{"formula": "YAG (YAG)", "xc": "a calculation of Ce³⁺'s light (r2SCAN+U ΔSCF and a learned potential's force constants)", "width per band of the emission doublet of trivalent cerium at 300 K [meV]": 263}